Calculated properties

r2SCAN + SOC predicts that Na2SiN2 [Ibam, #72] has a r2SCAN+SOC band gap of 2.88 eV.
r2SCAN predicts that Sr3Cu2Ge4 [C2/m, #12] has a worst-axis resistivity scaling figure of merit ρ_0 × λ of 61.9 ×10⁻¹⁶ Ω m².